Simulation summary

Calculations on a Zr atom (in C9H24N3O3Zr; bonded to 3 N, and to 2 O of the surface) of the adsorbed product of the step O-Zr(NEtMe)3* + O3 → O-Zr(NEtMe)2(NMeCHMe-OOOH)* (earlier: Zr(NEtMe)4 binds at O-H and loses NEtMe as HNEtMe) on (101)-oriented α-cristobalite SiO2 with a single-silanol surface concentration of 4.9 × 10¹⁴ cm⁻² (surface coverage 0.61 nm⁻²) with r²SCAN ΔSCF on r²SCAN+rVV10 geometries (remark: not checked against measurements; the product may have lower forms; less sure for a transition metal in a compound) yield a core-level Zr 3d5/2 binding-energy shift (relative to Zr bonded to 4 N in gaseous Zr(NEtMe)4) of 0.84 eV, an initial-state part of the Zr 3d5/2 shift (relative to Zr bonded to 4 N in gaseous Zr(NEtMe)4) of 1.25 eV and a final-state (screening) part of the Zr 3d5/2 shift (relative to Zr bonded to 4 N in gaseous Zr(NEtMe)4) of -0.41 eV.

With r2SCAN, we obtain for an O atom (bonded to 3 In; 3.38 Å from the defect) at an O vacancy with one H 3.8 Å away (charge -1; as H on metal; the missing O was bonded to 1 Ga and 2 Zn; the metals nearest to the vacant site are In at 1.6 Å, In at 1.8 Å, Zn at 1.9 Å, Zn at 3.5 Å and In at 3.6 Å) in amorphous indium gallium zinc oxide with an atomic ratio of In:Ga:Zn = 5:1:3 (remark: such values missed their lab check; a learned potential made the glass; it may ionize in a larger cell; metals trap two of the electrons, and in HSE06 such forms are almost never as stable as charge +1) a C_Q (e²qQ/h) of ¹⁷O of 4.07 MHz and an EFG tensor asymmetry of 0.34.

With DLPNO-CCSD(T)/CBS//B3LYP-D4 plus ωB97M-V/SMD solvation, we obtain for the aqueous reaction H2O + Si(OH)3(CH2F) → CH3F + Si(OH)4 (undissociated molecules at 1 mol/L in pure water, no explicit solvent) (remark: checked against only a few measurements) a reaction free energy at 25 °C of -123.9 kJ/mol.

With r²SCAN+rVV10, we obtain for layered hexagonal (held flat) BeO with Mg on 16.7% of the cation sites (stress-free, one quasi-random Be40Mg8O48 cell) a mean net Bader charge of Be of 1.76 e, a mean net Bader charge of Mg of 1.74 e and a mean net Bader charge of O of -1.76 e.

Calculations on the reaction HF* → F* + H* on Al-terminated D023-ZrAl3(110) with rev-vdW-DF2 (remark: this method missed its lab check) yield a transition-state energy relative to the adsorbed reactant of 0.08 eV and an ETS − E(gas-phase reactant) of -0.21 eV.

Calculations on an interstitial iridium atom (Ir_i) in α-aluminium oxide (charge +2, spin 1/2, about Ci symmetry, nucleus: Ir with 6 O at 2.03 to 2.22 Å and 2 Al at 2.29 Å, part of the defect and with the most spin) with PBEsol on HSE06 geometries (remark: transition-metal guests' couplings missed their lab check; the orbital term is left out, and may be large; the isotropic part lacks core polarization) yield an anisotropic ¹⁹³Ir hyperfine constant b (A∥ = a + 2b) of 20.1 MHz.

Calculations on a C atom (bonded to 3 F and C; C-F 1.33 to 1.37 Å, C-C 1.53 Å) of intact adsorbed hexafluoroacetylacetone (enol) on clean MgO(100) (surface coverage 0.71 nm⁻²) with r²SCAN ΔSCF on r²SCAN+rVV10 geometries (remark: not checked against measurements; at best metastable, as a reacted form is lower; a bond of the surface opens; less sure, as electrons probably drifted into a level that the hole pulls down) yield a ΔEB(C 1s) relative to the free Hhfac molecule's C bonded to 3 F and C (non-H neighbours at 1.34, 1.34, 1.34 and 1.52 Å) of -2.55 eV and a final-state (screening) part of the C 1s shift (relative to C bonded to 3 F and C in gaseous Hhfac, 1.34, 1.34, 1.34 and 1.52 Å from its heavy neighbours) of -1.01 eV.

Calculations on an O vacancy near the interface of nitrided SiO2 on 4H-SiC(11-20) (a-SiO2 side, 2.6 Å from interface 1, site with 2 Si nearest neighbors) with r2SCAN (remark: one site in one model; one charge is only metastable; its rebonding leaves an atom further out short of a bond; not converged with the cell's size; the same calculation in HSE06 missed its lab check) yield a trap energy ET − EV for the +2/0 transition, with EV of 4H-SiC of -0.60 eV.